Computed values

When rhombohedral NaLuSe2 (space group R-3m) is calculated with GGA-PBEsol, the volume is 24.0 Å³/atom.